Computed values

GGA-PBEsol run on face-centered cubic titanium, neutral B at an interstitial site, 27-atom simulation cell finished: largest displacement of a host atom = 0.129 Å
GGA-PBE run on elemental silicon-III, neutral H at an interstitial site, 32-atom simulation cell finished: largest displacement of a host atom = 0.106 Å
r²SCAN run on Cu (space group Fm-3m), neutral N interstitial, 27-atom cell finished: largest displacement of a host atom = 0.115 Å
GGA-PBE run on Mg3Al2N4 (space group C2/c, #15), neutral native Al interstitial, 36-atom simulation cell finished: largest displacement of a host atom = 0.427 Å
r²SCAN run on ordered AlAs0.875Sb0.125 (space group Pm, #6), neutral H at an interstitial site, 32-atom simulation cell finished: largest displacement of a host atom = 0.405 Å
GGA-PBEsol run on O1-lithium titanium disulfide, neutral native Li interstitial, 36-atom simulation cell finished: largest displacement of a host atom = 0.310 Å
GGA-PBE run on BeCo2O3 (space group Imm2, #44), neutral O vacancy (next to 1 Be), 30-atom simulation cell finished: largest displacement of a host atom = 0.335 Å
r²SCAN run on thortveitite-type magnesium diarsenate (space group C2/m, #12), neutral H at an interstitial site, 33-atom simulation cell finished: largest displacement of a host atom = 0.343 Å
GGA-PBE run on barium metatitanate (BaTiO3) (space group Amm2, #38), neutral native O interstitial, 30-atom simulation cell finished: largest displacement of a host atom = 0.734 Å
GGA-PBEsol run on Al7Mo (space group Pm-3, #200), neutral H at an interstitial site, 32-atom simulation cell finished: largest displacement of a host atom = 0.210 Å
GGA-PBEsol run on C11b FeAl2, neutral H at an interstitial site, 27-atom simulation cell finished: largest displacement of a host atom = 0.207 Å
GGA-PBEsol run on Sn3Ge2SiN8 (space group Pm, #6), neutral native Sn interstitial, 28-atom simulation cell finished: largest displacement of a host atom = 0.567 Å